At the r²SCAN level, a random solid solution of Ag0.267Pt0.733S [P4_2/mmc] shows an avg. NN spacing (Pt–S) of 2.33 angstrom and an avg. NN spacing (Ag–S) of 2.47 angstrom.
According to r²SCAN+rVV10, the (100) surface of CeSb [Fm-3m] (top layer CeSb, then CeSb) has a surface energy σ of 0.70 J m-2.
At the r²SCAN level, F on Te's site next to a vacancy of Cd in zinc-blende CdTe [F-43m] shows a pairing energy (positive if bound) for F_Te^+ + V_Cd^0 → (F_Te-V_Cd)^+ of 0.68 eV and a pairing energy (positive if bound) for F_Te^+ + V_Cd^2- → (F_Te-V_Cd)^- of 1.09 eV.
According to r²SCAN, the (010) surface of ScB2C2 [Pbam] (top layer Sc, then C) has an electron work function of 2.64 eV.
According to r²SCAN, the complex formed by substitutional bismuth and substitutional indium in Ge has a pairing energy (positive if bound) for Bi_Ge^+ + In_Ge^- → (Bi_Ge-In_Ge)^0 of 0.39 eV.
According to r²SCAN, the (103) surface of SrNi2Sb2 [I4/mmm] (top layer Ni, then Sb) has a surface energy σ of 0.55 J m-2.
At the r²SCAN level, a self-trapped hole (STH) in Zr5Ti7O24 [Pc] shows a polaron self-trapping energy of 0.58 eV, a level position above the VBM of 1.55 eV, a lattice distortion energy of 0.97 eV and a hopping barrier of 0.22 eV.
According to r²SCAN, the (001) surface of Cu2SiSe3 [Cc] (top layer a half layer of Se, then 2 Se, from the bulk band edges) has an E_vac − E_VBM of 5.62 eV.
At the r²SCAN level, the (111) surface of HfZr3O [Pm-3m] (top layer O, then HfZr3 and, on the other side, top layer HfZr3, then O) shows an averaged surface energy E_surf of 1.87 J m-2 and a mean tensile surface stress τ (in-plane average) of 0.9 N/m.
According to RPA+ on HSE06's orbitals, a neutral iodine-site vacancy in rock salt NaI (q=0, unpaired electrons: 1) (remark: this method missed its lab check) has a formation energy with respect to 1/2 I2 in the gas phase of 4.18 eV.
At the HSE level, the complex formed by a fluorine substitutional on oxygen and a zirconium substitutional on aluminum in α-Al2O3 [R-3c] (remark: some electrons of F_O–Zr_Al(-3) may be the host's own) shows a pairing energy (positive if bound) for F_O^- + Zr_Al^- + e⁻ → (F_O-Zr_Al)^3- of 2.76 eV.
At the r²SCAN with HSE06 band edges level, a copper antisite on the lithium site in LiCuO [I4/mmm] shows a number of unpaired electrons (q = +1) of 1, a number of unpaired electrons (q = 0) of 0.00 and a number of unpaired electrons (q = -1) of 1.
At the r²SCAN level, the (110) surface of Y3Ru4Ge13 [Pm-3n] (ending in Y over 2 Ge) shows an electron work function of 3.58 eV.
According to r²SCAN+rVV10, the (01-1) surface of C26H22Bi2Br6S4 [P-1] (top layer H, then H and Br) has a cleavage energy E_cl of 13.3 meV/Å² and an isotropic surface stress f (tensile positive) of -0.2 N/m.
According to r²SCAN, the (100) surface of InIrO4 [P2_1/c] (top layer O, then Ir) has an electron work function of 5.29 eV.
At the r²SCAN+U level, a random alloy of YTi0.25Mn0.75O3 [Pnma] shows a mixing energy of -40.1 meV atom⁻¹, a regular solution parameter Ω of -1.069 eV per shared site, a total spin moment per atom of 0.65 μ_B/atom, a mass density of 5.48 g/cm^3 and an excess volume relative to Vegard's law of 0.8 %.
At the r²SCAN level, the (001) surface of MnPd2 [Pnma] (ending in Pd over Mn) shows a Δz of surface Pd (positive away from the slab center) of -0.10 angstrom.
At the r²SCAN level, the (001) surface of SrAg2Sn2 [I4/mmm] (top layer a half layer of Sr, then Sn) shows an electron work function of 2.91 eV.
At the r²SCAN level, tetragonal AgGaS2 shows a nearest-neighbour Ga–S distance of 2.29 angstrom and a nearest-neighbour Ag–S distance of 2.56 angstrom.
According to r²SCAN with HSE06 band edges, a carbon substitutional on oxygen in Gd2S3-type Y2O3 (site 4c at 0.13 0.25 0.78) (remark: further charges may be stable) has a number of unpaired electrons (q = +4) of 0.00, a number of unpaired electrons (q = +1) of 1, a number of unpaired electrons (q = 0) of 0.00, a number of unpaired electrons (q = -1) of 1 and a number of unpaired electrons (q = -2) of 0.00.
At the r²SCAN level, the (100) surface of Ti6Ga2O [Fm-3m] (top layer Ti4O, then Ti2Ga2, from the bulk band edges) shows an electron affinity (EA) of 4.00 eV.
At the r²SCAN+rVV10 level, the (100) surface of Cs3AlTe3 [P2_1/c] (top layer Cs, then CsTe) shows a Δz of surface Cs (positive away from the slab center) of 0.14 angstrom.
At the HSE level, the complex formed by a chlorine substitutional on oxygen and a silicon substitutional on zinc in ZnO (remark: shallow levels aren't counted) shows a stable charge state for all Fermi levels in the gap of 3 e.
At the r²SCAN level, the complex formed by a fluorine substitutional on oxygen and a nitrogen substitutional on oxygen in zircon (ZrSiO4) (remark: the host may rearrange around F_O–N_O(-2)) shows a metastable transition level ε(2-/-) measured from the VBM of 4.76 eV.